Calculated properties

When the reaction Ru(CH3NC(CH3)NCH2)(Me-amd)* → Ru(Me-amd)* + CH3NC(CH3)NCH2* on Ru(0001) (Me-amd: N,N'-dimethylacetamidinate) is calculated with r2SCAN+rVV10//rev-vdW-DF2 (remark: this method puts whole depositions too far uphill), the energy change of the surface reaction, each species adsorbed on its own is 0.08 eV.

When the reaction Ru(dmbd)(CO)3 → RuC9H10O3* (in which its C bonds to the surface's O; Ru(dmbd)(CO)3 = tricarbonyl(2,3-dimethylbutadiene)ruthenium) on hydroxylated monoclinic ZrO2(-111), with 4.5 bridging OH per nm² (1.33 nm² cell) is calculated with HSE06-D3(BJ)//r2SCAN+rVV10 (remark: not checked against measurements), the reaction energy with the products still adsorbed and the surface annealed, referenced to the separated reactants is -1.08 eV.

We ran optB88-vdW//r2SCAN+rVV10 on the reaction N-H* + Ru(PhEt)(Et-chd) → N-Ru(Et-chd)(PhEt·H)* (Ru(PhEt)(Et-chd) = (1-ethyl-1,4-cyclohexadiene)(ethylbenzene)ruthenium) on AlN(0001) surface terminated by NH2 on three quarters of the top Al and by NH3 on the remaining quarter (1.00 nm² surface unit cell) (remark: not checked against measurements; includes a surface proton's move; the polar slab has an unscreened field) and found that its reaction energy with the products still adsorbed, referenced to the separated reactants is 0.66 eV.

When SiF3I* → SiF2I* + F* on the Si-terminated Mo3Si(110) surface is calculated with optB88-vdW//rev-vdW-DF2 (remark: not checked against measurements), the energy change of the surface reaction, each species adsorbed on its own is -0.94 eV.

We ran rev-vdW-DF2//r2SCAN+rVV10 on the ligand transfer O* + NbCl5 → O-NbCl4* + Cl*, which hands Cl to a top Mo atom (originally bonded to 6 O) on clean (010)-oriented α-MoO3 slab (surface unit cell of 1.29 nm²) (remark: not checked against measurements; other bonds change too; the slab may be too thin) and found that its reaction energy from the separated reactants to the product, at the best site found is 0.42 eV.

When the etch step (*Si)SiHF2 → *SiH + SiF2(g) (SiF2 leaving) on Si(111) capped by a monolayer of H, one on each topmost Si (surface unit cell of 1.15 nm²) is calculated with r2SCAN+rVV10 (remark: this method missed its lab check on desorption), the reaction energy including product desorption is 1.85 eV and the desorption energy (E_des) of the gas-phase product is 0.29 eV.

When scission of CH2NH* into CH2N* and H* on the (011) face of PtSi terminated by Si (axes b < a < c) is calculated with rev-vdW-DF2 (remark: not checked against measurements), the energy change of the surface reaction, each species adsorbed on its own is 0.24 eV.

When the dissociation of adsorbed acac into adsorbed CH3C(O)CC(CH3)O and H on Ir(211) (acac: acetylacetonate) is calculated with r2SCAN+rVV10//rev-vdW-DF2 (remark: not checked against measurements), the energy change of the surface reaction, each species adsorbed on its own is -0.44 eV.

We ran RPBE//rev-vdW-DF2 on cyclo[CH2CHCHCHCHCH]* decomposition to C6H6* and adsorbed atomic hydrogen on the (110) surface of molybdenum (remark: not checked against measurements) and found that its energy change of the surface reaction, each species adsorbed on its own is -0.83 eV.

When the reaction PH3* → PH2* + H* on Rh(111) is calculated with rev-vdW-DF2 (remark: not checked against measurements), the energy change of the surface reaction, each species adsorbed on its own is -0.82 eV.

When the reaction MoOCl4 → MoOCl3* + Cl* at a full inhibitor layer of butanethiol (bound by BuSH → C4H9* + S* + ½ H2; 2.7 per nm²), less one molecule per cell, on clean (110) facet of W (1.48 nm² surface unit cell) is calculated with rev-vdW-DF2//r2SCAN+rVV10 (remark: not checked against measurements; other bonds change too), the reaction energy with the products still adsorbed, referenced to the separated reactants is -5.14 eV.

When the reaction Mo(NMe2)4 → C8H23MoN4* + H* (by C-H scission, on the surface's metal atoms; Mo(NMe2)4 = tetrakis(dimethylamido)molybdenum) on bare TiN(100) slab (1.16 nm² surface unit cell) is calculated with RPBE//r2SCAN+rVV10 (remark: not checked against measurements; other bonds change too), the reaction energy with the products still adsorbed, referenced to the separated reactants is 0.38 eV.